{"formula": "OsGaTl", "sg": "I4mm", "xc": "WC", "average DOS within approximately ±0.2 eV of the Fermi level [states/eV per atom]": 0.240, "Fermi velocity averaged over the Fermi surface [10⁵ m/s]": 4.858}